Simulation summary

| crystal | space group | system | theory | vacuum work function [eV] | experiment |
|---|---|---|---|---|---|
| Ni (nickel) | - | (110) surface, no spin | r2SCAN | 4.79 | work function = 5.04 eV (fcc, single crystal, (110) face, photoemission) |
| tetragonal Y₄ThPd₁₅ intermetallic | P4/mmm | (113) surface | r2SCAN | 3.90 | - |
| cubic chromium iridium nitride Cr₃IrN (310) surface | Pm-3m | - | r2SCAN | 4.09 | - |
| monoclinic lanthanum yttrium telluride La₄YTe₇ (20-3) surface | C2/m | - | r2SCAN+rVV10 | 4.00 | - |
| orthorhombic tantalum sulfide Ta₂S (001) surface | Pbcm | - | r2SCAN | 4.53 | - |
| rhombohedral As₃Te₄ (0001) surface | R-3m | - | r2SCAN+rVV10 | 4.37 | - |
| tetragonal Nb₂W₃ intermetallic | I4/mmm | (215) surface | r2SCAN | 3.98 | - |
| triclinic tantalum niobium lead carbide Ta₇Nb₈PbC₁₆ (312) surface | P-1 | - | r2SCAN | 3.55 | - |